Simulation summary

ordered WS1.75Se0.25 [P3m1], -1% strain applied along the [11-20] axis | r2SCAN meta-GGA | calculated band gap Eg 0.98 eV
YAgO3 [P63cm], at 16 GPa | optB88-vdW | calculated band gap Eg 0.00 eV